bare Rh(111), surface Rh atom (bonded to 9 Rh, and to Cl of the adsorbate; 0.1 Å above the adsorbate-free surface's top heavy atom; one of 3 alike) beside intact adsorbed BCl3, coverage 1.01 per nm² by r2SCAN on r2SCAN+rVV10 geometries (remark: at best metastable, as a reacted form is lower) → Bader charge of Rh (ground state) 0.06 e, Bader charge of Rh (with the core hole, counting its charge) -0.06 e